We ran SevenNet-0 (machine-learned potential) on an ordered Mg₀.₅Cd₀.₅S₀.₅Se₀.₅(112̄0) slab (P3m1, No. 156) (slab thickness = 8.4 Å) and found that its surface energy is 0.35 J/m2.